Calculated properties

compound & system & functional & remark & result \\
\hline
amorphous MoO3 with 4.1 OH/nm² (model of the native oxide on Mo) & reaction [C4H9O3P]H* + MoCl5 → [C4H9O3P]MoCl4* + HCl at a full inhibitor layer of butylphosphonic acid (bound by BuPO3H2 + OH* → PC4H10O3* + H2O; 3.4 per nm²), surface cell area 1.46 nm², p = 10 Pa & transition-state theory on HSE06-D3(BJ)//r2SCAN+rVV10 & not checked against measurements; a chelated product may be lower; from a constrained structure, not a true saddle; one patch of a glass that a learned potential made; the products lie above the transition state; the separated products may be too high; with estimated vibrations & log10 of the net rate per site in s⁻¹, ignoring competing reactions (250 °C) 2.1; log10 of the net rate per site in s⁻¹, ignoring competing reactions (400 °C) 2.0; log10 of the net rate per site in s⁻¹, ignoring competing reactions (550 °C) 1.8 \\
bare Cu(111) & reaction HfCl4 → HfCl3* + Cl* at a full inhibitor layer of phenylphosphonic acid (bound by PhPO3H2 → PC6H6O3* + ½ H2; 4.7 per nm²), 1.48 nm² cell, gas at 10 Pa & transition-state theory on rev-vdW-DF2//r2SCAN+rVV10 & not checked against measurements; from a constrained structure, not a true saddle; the inhibitors move aside, over an unknown barrier; the top may be a constrained point on the way into the layer; with estimated vibrations & log10 of the rate constant of the reaction from the adsorbed state in s⁻¹ (250 °C) -20.9 \\
pristine Ru(0001) & reaction Hf(NMe2)4 → C8H23HfN4* + H* (by C-H scission; Hf(NMe2)4 = tetrakis(dimethylamido)hafnium) at a full inhibitor layer of 1,3-diisopropylimidazol-2-ylidene (bound by IiPr → C9H15N2* + ½ H2; 1.9 per nm²), surface cell area 1.57 nm², p = 10 Pa & transition-state theory on rev-vdW-DF2//r2SCAN+rVV10 & not checked against measurements; a product has no bond to the surface, and might desorb; assumes that the H is carried off; with estimated vibrations & log10 of the net rate per site in s⁻¹, ignoring competing reactions (150 °C) -14.7; log10 of the net rate per site in s⁻¹, ignoring competing reactions (250 °C) -13.2; log10 of the net rate per site in s⁻¹, ignoring competing reactions (350 °C) -12.1 \\
amorphous SiO2 with 4.1×10¹⁴ OH/cm² & reaction O-H* + Ru(EtCp)2 → O-Ru(EtCp)* + EtCpH (Ru(EtCp)2 = bis(ethylcyclopentadienyl)ruthenium) at a full inhibitor layer of bis(dimethylamino)dimethylsilane (bound by SiMe2(NMe2)2 + H* → SiC4H12N* + C2H7N; 2.1 per nm²), less one molecule per cell,, surface cell area 1.45 nm², p = 10 Pa & transition-state theory on r2SCAN+rVV10 & not checked against measurements; one patch of a glass that a learned potential made; the reference layer relaxed to a lower form; the slab has a lower form; with estimated vibrations & log10 of the net rate per site in s⁻¹, ignoring competing reactions (150 °C) -21.1; log10 of the net rate per site in s⁻¹, ignoring competing reactions (250 °C) -16.6; log10 of the net rate per site in s⁻¹, ignoring competing reactions (350 °C) -14.2 \\
pristine Mo(110) & reaction [C4H9S]* + InMe3 → Me* + [C4H9S]InMe2* (InMe3 = trimethylindium) at a full inhibitor layer of butanethiol (bound by BuSH → C4H9S* + ½ H2; 5.9 per nm²), less one molecule per cell,, surface cell area 1.54 nm², p = 10 Pa & transition-state theory on rev-vdW-DF2//r2SCAN+rVV10 & not checked against measurements; from a constrained structure, not a true saddle; other bonds change too; the product can fall back, so it assumes a further step that takes 1 s; the separated products may be too high; the top may be a constrained point on the way into the layer; with estimated vibrations & log10 of the net rate per site in s⁻¹, ignoring competing reactions (150 °C) -7.5 \\
amorphous HfO2 with 6.7 OH per nm² & reaction O-[C3H9Si]* + Y(MeCp)3 → O-Y(MeCp)2* + [C3H9Si]MeCp (Y(MeCp)3 = tris(methylcyclopentadienyl)yttrium) at a full inhibitor layer of (dimethylamino)trimethylsilane (bound by SiMe3(NMe2) + H* → SiC3H9* + C2H7N; 2.5 per nm²), less one molecule per cell,, 1.19 nm² cell & r2SCAN+rVV10 & not checked against measurements; a higher saddle may lie on the way; a spectator ligand has slipped on or left its metal; one patch of a glass that a learned potential made & transition-state energy (relative to the separated reactants) 2.51 eV; activation barrier (from the adsorbed state) 3.60 eV \\
AlN(0001), with NH2 on three in four of the top Al atoms and NH3 on the rest, carrying the product of N-H* + Mo(NMe2)4 → N-Mo(NMe2)3* + HNMe2 & reaction Mo(NMe2)3* + H2 → MoH(NMe2)2* + HNMe2, in-plane cell area 1.00 nm² & optB88-vdW//r2SCAN+rVV10 & not checked against measurements; its electronic state is in doubt; the polar slab has an unscreened field; the precursor's own reaction is doubtful; the reference surface relaxed to a lower form & activation barrier (from the adsorbed state) 1.31 eV; transition-state energy (relative to the separated reactants) 1.18 eV; reaction energy (from the separated reactants to the separated products) 0.20 eV \\
pristine W(110) & reaction MoO2(acac)2 → C10H13MoO6* + H* (by C-H scission; MoO2(acac)2 = bis(acetylacetonato)dioxomolybdenum) at a full inhibitor layer of bis(dimethylamino)dimethylsilane (bound by SiMe2(NMe2)2 → SiC4H12N* + C2H6N*; 1.3 per nm²), less one molecule per cell,, in-plane cell area 1.48 nm² & rev-vdW-DF2//r2SCAN+rVV10 & not checked against measurements & transition-state energy (relative to the separated reactants) -4.84 eV; activation barrier (from the adsorbed state) 0.43 eV; shift of the transition-state energy by the inhibitor (inhibited less uninhibited surface, each at its best site) 0.58 eV; reaction energy (from the separated reactants to the adsorbed products) -5.68 eV \\
clean TiN(100) surface & reaction [C6H6N]* + TiBr4 → Br* + [C6H6N]TiBr3 at a full inhibitor layer of aniline (bound by aniline → C6H6N* + ½ H2; 4.5 per nm²), surface cell area 1.78 nm², p = 10 Pa & transition-state theory on r2SCAN+rVV10 & not checked against measurements; other bonds change too; with estimated vibrations & log10 of the reverse rate constant in s⁻¹ (400 °C) 4.3 \\
amorphous Si3N4 with 4.3×10¹⁴ cm⁻² NH2 and 4.3×10¹⁴ cm⁻² NH & reaction N-H* + Ru(EtCp)2 → N-Ru(EtCp)* + EtCpH (Ru(EtCp)2 = bis(ethylcyclopentadienyl)ruthenium) at a full inhibitor layer of 1,2-ethanedithiol (bound by ethanedithiol + NH2* → C2H5S2* + NH3; 3.4 per nm²), less one molecule per cell,, surface cell area 1.16 nm², p = 10 Pa & transition-state theory on r2SCAN+rVV10 & not checked against measurements; a lower path may exist; an unconfirmed saddle; its edge-sharing tetrahedra may be unusually reactive; one patch of a glass that a learned potential made; the reference layer relaxed to a lower form; the slab has a lower form; with estimated vibrations & log10 of the prefactor of the reaction from the adsorbed state in s⁻¹ (250 °C) 12.9; log10 of the rate constant of the reaction from the adsorbed state in s⁻¹ (250 °C) -14.0 \\
Si(110):H with one Si–H bond per top-layer atom & reaction Si-H* + MoOCl4 → Si-MoOCl3* + HCl, surface cell area 1.25 nm², p = 10 Pa & transition-state theory on rev-vdW-DF2//r2SCAN+rVV10 & this method missed its lab check on sticking probabilities; a lower path may exist; a spin crossing wasn't calculated; its electronic state is in doubt & log10 of the reverse rate constant in s⁻¹ (250 °C) 9.1; log10 of the reaction probability per collision (250 °C) -11.1 \\
bare Pt(111) & reaction Ru(tmm)(CO)3 → C7H5O3Ru* + H* (by C-H scission; Ru(tmm)(CO)3 = tricarbonyl(trimethylenemethane)ruthenium) at a full inhibitor layer of butylphosphonic acid (bound by BuPO3H2 → PC4H10O3* + ½ H2; 4.8 per nm²), 1.67 nm² cell & r2SCAN+rVV10 & not checked against measurements; from a constrained structure, not a true saddle & transition-state energy (relative to the separated reactants) 4.87 eV; activation barrier (from the adsorbed state) 5.24 eV; shift of the transition-state energy by the inhibitor (inhibited less uninhibited surface, each at its best site) 7.90 eV \\
Si0.5Ge0.5(100)-(2×1), with one H on each dimer atom & tricarbonyl(2,3-dimethylbutadiene)ruthenium adsorbed, 1.22 nm² cell & r2SCAN+rVV10 & one random arrangement of the alloy & change in the cell's dipole moment on adsorption (positive if its positive end points outward) 0.19 e Å; zero-point correction to the adsorption energy 0.01 eV; harmonic entropy of adsorption (250 °C, 1 bar) -190 J/(mol K) \\
Co native oxide surface model: wurtzite CoO(0001), 5.7 OH/nm², all bridging & reaction C4H9O3P* + H* + H2O → BuPO3H2 + OH* at a full inhibitor layer of butylphosphonic acid (bound by BuPO3H2 → PC4H10O3* + H*; 2.8 per nm²), in-plane cell area 1.40 nm² & rev-vdW-DF2//r2SCAN+rVV10 & r2SCAN+rVV10 missed its lab check on layers' densities and losses; a higher saddle may lie on the way; an unconfirmed saddle; this method nearly closes the oxide's gap & transition-state energy (relative to the separated reactants) 0.75 eV \\
hydroxylated monoclinic ZrO2(-111), with 4.5 bridging OH per nm², carrying the product of Ru(chd)(CO)3 → Ru(chd)(CO)2* + CO & reaction Ru(chd)(CO)2* + H2 → RuH(CO)2(chd·H)*, in-plane cell area 1.33 nm² & ωB97M-V//r2SCAN+rVV10 & not checked against measurements; other bonds change too; the path runs on past a lower product; the reference surface relaxed to a lower form & reaction energy (from the separated reactants to the adsorbed products) 0.53 eV \\
amorphous InGaZnO4 with 6.9×10¹⁴ OH/cm² & reaction Ru(dmbd)(CO)3 → RuC9H10O3* (in which its C bonds to the surface's O; Ru(dmbd)(CO)3 = tricarbonyl(2,3-dimethylbutadiene)ruthenium), in-plane cell area 1.16 nm² & optB88-vdW//r2SCAN+rVV10 & r2SCAN+rVV10 missed its lab check on barriers; one patch of a glass that a learned potential made; the slab has a lower form & activation barrier (from the adsorbed state) 0.96 eV; transition-state energy (relative to the separated reactants) -0.06 eV \\
amorphous Al2O3 with 7.2×10¹⁴ OH/cm² & reaction [C5H7O2]* + MoO2Cl2 → Cl* + [C5H7O2]MoO2Cl* at a full inhibitor layer of acetylacetone (enol) (bound by Hacac + OH* → C5H7O2* + H2O; 3.6 per nm²), less one molecule per cell,, surface cell area 1.11 nm², p = 10 Pa & transition-state theory on rev-vdW-DF2//r2SCAN+rVV10 & not checked against measurements; a surface atom is drawn up, over an unknown barrier; from a constrained structure, not a true saddle; one patch of a glass that a learned potential made; the product can fall back, so it assumes a further step that takes 1 s; the slab has a lower form; the top may be a constrained point on the way into the layer; with estimated vibrations & log10 of the net rate per site in s⁻¹, ignoring competing reactions (550 °C) -13.9 \\
ZnO(0001) (wurtzite, hydroxylated, bridging OH 5.6/nm²) & reaction [C6H6N]* + HfCl4 → Cl* + [C6H6N]HfCl3 at a full inhibitor layer of aniline (bound by aniline + OH* → C6H6N* + H2O; 4.9 per nm²), less one molecule per cell,, surface cell area 1.44 nm², p = 10 Pa & transition-state theory on r2SCAN+rVV10 & not checked against measurements; from a constrained structure, not a true saddle; in the adsorbed product the ligand only bridges to the surface; the constraint may raise the top; the polar slab has an unscreened field; with estimated vibrations & log10 of the net rate per site in s⁻¹, ignoring competing reactions (150 °C) -7.2; log10 of the net rate per site in s⁻¹, ignoring competing reactions (250 °C) -6.0; log10 of the net rate per site in s⁻¹, ignoring competing reactions (350 °C) -5.2 \\
H-terminated 4H-SiC(0001) (one H per surface Si atom) & MoF6 adsorbed, surface cell area 0.98 nm², p = 10 Pa & transition-state theory on optB88-vdW//r2SCAN+rVV10 & not checked against measurements; an electron probably moves on adsorption; on the hexagonally stacked one of this polytype's two terraces & log10 of the equilibrium fractional coverage by the intact molecule, ignoring reactions (250 °C) -9.1 \\
amorphous WO3 with 4.1 OH per nm² (a model of tungsten's native oxide) & MoCl5 adsorbed on a full inhibitor layer of acetic acid (bound by AcOH + OH* → C2H3O2* + H2O; 3.4 per nm²), less one molecule per cell,, 1.46 nm² cell & r2SCAN+rVV10 & one patch of a glass that a learned potential made & shortest distance from the molecule's Mo to an inhibitor's O 2.11 Å; height of the precursor's Mo above the undisturbed layer's top heavy atom 1.1 Å; net Bader charge of the adsorbed molecule -0.10 e \\